With DFT (LDA), we obtain for Mo<sub>3</sub>GeSi<sub>5</sub> [Imm2] a density of states within about 0.2 eV of the Fermi level of 0.094 states/eV per atom.
Calculations on a Li atom occupying a Mn lattice site in AlB2-type MnB<sub>2</sub> (1 in 8) with DFT (r2SCAN) (remark: not the ground state) yield a lattice constant a of 2.970 Å, a lattice constant c of 2.980 Å, a mean distance from the doped site to its 12 nearest neighbours of 2.253 Å and a change in volume per atom of -4.312 %.
With hybrid DFT (HSE06), we obtain for a neutral C interstitial in Sc2ZrGa9 [P4/mmm] (48-atom cell) a density of states within about 0.4 eV of the Fermi level of 0.303 states/eV per atom.
With DFT (r2SCAN), we obtain for SnGe<sub>3</sub> [Imm2] a lattice constant a of 4.164 Å, a lattice constant b of 13.73 Å, a lattice constant c of 7.213 Å, a density of 5.421 g/cm³, a mean distance to the nearest neighbour of 2.513 Å and a shortest distance between two atoms other than H of 2.480 Å.
Calculations on the (11-20) Ni<sub>2</sub>BaSi surface [R-3m] (12.0 Å film) with WC (remark: doubtful: it includes the strain energy of another functional's geometry) yield a surface energy of 1.12 J/m2.
Calculations on PtRuBaO<sub>6</sub> [P312] with optB88-vdW yield a density of states within about 0.2 eV of the Fermi level of 0.460 states/eV per atom, a spin polarisation near the Fermi level of 76.48 % and a largest spin moment on one atom of 1.180 μB.
Calculations on the (11-20) Al<sub>3</sub>GaAs<sub>3</sub>Sb surface [P3m1] (6.1 Å film) with hybrid DFT (HSE06) yield a theoretical smallest direct gap of 1.289 eV.
With DFT (LDA), we obtain for the (010) surface of Ga2AlP2Sb [Cm] (4.0 Å film) a theoretical smallest direct gap of 1.726 eV.
Calculations on a 2D form of RhMnCl<sub>6</sub> [C2] (1 layer) with rev-vdW-DF2 yield an electron affinity of 6.18 eV.
Calculations on Cu3AsS4 [P-43m] with PBEsol+D3 yield a density of states within about 0.4 eV of the Fermi level of 0.397 states/eV per atom.
Calculations on the (100) Nb<sub>3</sub>Ge<sub>2</sub> surface [P4/mbm] (10.2 Å film) with r2SCAN+D3(BJ) yield a density of states within about 0.2 eV of the Fermi level of 0.578 states/eV per atom.
With hybrid DFT (HSE06), we obtain for a Bi atom occupying a Ge lattice site (6-fold site) in Sn<sub>2</sub>Ge<sub>3</sub>STe<sub>4</sub> [Cm] (1 in 9) a substitution energy of 0.44 eV.
Calculations on Mg3Y3Au2Ag [P-62m] with DFT (LDA) (remark: doubtful: it includes the strain energy of another functional's geometry) yield a formation energy of -0.58 eV/atom.
Calculations on a Ge atom occupying an Al lattice site (site 2 of 2) in defect chalcopyrite Al<sub>2</sub>HgS<sub>4</sub> (1 in 16) with r2SCAN+D3(BJ)-ATM yield a net spin moment of the cell of 1 μB and a largest spin moment on one atom of 0.191 μB.
Calculations on a sheet of KOsOBr4 [C2/m] (1 layer) with rVV10 yield a cleavage energy of 0.31 J/m2.
Calculations on the (100) surface of Mo2CoNi [I4/mmm] (7.4 Å film) with DFT (PBEsol) yield a surface energy of 3.00 J/m2.
Calculations on a Fe atom occupying a Si lattice site in Bi<sub>2</sub>Si<sub>3</sub>O<sub>9</sub> [P6<sub>3</sub>/m] (1 in 6) with vdW-DF2 (remark: doubtful) yield a theoretical widest gap near the Fermi level of 1.235 eV.
With WC, we obtain for Ga<sub>3</sub>AlRh<sub>4</sub>Li<sub>8</sub> [P-43m] a density of states within about 0.4 eV of the Fermi level of 0.307 states/eV per atom.
With DFT (r2SCAN), we obtain for CoSiGe [F-43m] a density of states within about 0.4 eV of the Fermi level of 0.363 states/eV per atom and an energy of mixing from CoSi2 and CoGe2 in the Fm-3m structure of 48.22 meV/atom.
With hybrid DFT (HSE06), we obtain for a neutral Pd-on-Al antisite in AlPd<sub>2</sub>Ba [R-3m] (52-atom cell) a density of states within about 0.4 eV of the Fermi level of 0.385 states/eV per atom.
With DFT (r2SCAN), we obtain for the (100) BaHAt surface [P4/nmm] (9.4 Å film) a surface energy of 0.37 J/m2.
With hybrid DFT (HSE06), we obtain for the (110) surface of KHSeO3 [P-1] (10.0 Å film) a theoretical band gap of 5.68 eV.
With OFR2, we obtain for the neutral Ti vacancy (site 6 of 6) in NiPtTi<sub>6</sub>Si<sub>8</sub> [Pm] (32-atom cell) a density of states within about 0.4 eV of the Fermi level of 0.582 states/eV per atom.
With DFT (r2SCAN), we obtain for a sheet of InGaTe2 (remark: doubtful) an ionization energy of 5.64 eV.
With DFT (r2SCAN), we obtain for Si substituting for Ge in Fe2AlGe [Fm-3m] (1 in 8) a substitution energy of -1.08 eV.
Calculations on Al<sub>2</sub>Ga<sub>3</sub>PSb<sub>4</sub> [R3m] with DFT (PBEsol) yield a bulk modulus of 56 GPa.
Calculations on the neutral Al vacancy in Al<sub>3</sub>Zr<sub>2</sub>Hf<sub>2</sub> [Cmmm] (28-atom cell, from the pure elements) with N12 (remark: doubtful: it includes the strain energy of another functional's geometry) yield a formation energy of 3.08 eV.
With revTPSS, we obtain for PdNi<sub>2</sub>Co<sub>2</sub>Si<sub>10</sub> [Imm2] (remark: doubtful: it includes the strain energy of another functional's geometry) a formation energy of -0.46 eV/atom.
Calculations on a Cd atom occupying a Zn lattice site (next to 4 Se) in Zn<sub>4</sub>SSe<sub>3</sub> [P-4m2] (1 in 16) with hybrid DFT (HSE06) (remark: doubtful: it includes the strain energy of another functional's geometry) yield a substitution energy of 0.37 eV.
Calculations on W<sub>4</sub>MoNbCN<sub>5</sub> [Pm] with hybrid DFT (HSE06) yield a formation energy of -0.33 eV/atom.
With hybrid DFT (HSE06), we obtain for the neutral Bi vacancy in BiNaK<sub>2</sub> [P6<sub>3</sub>/mmc] (32-atom cell, from the pure elements) (remark: doubtful: it includes the strain energy of another functional's geometry) a formation energy of 2.61 eV.
With DFT (r2SCAN), we obtain for the (010) IrRuO<sub>4</sub> surface [Cmmm] (9.5 Å film) a density of states within about 0.2 eV of the Fermi level of 0.541 states/eV per atom.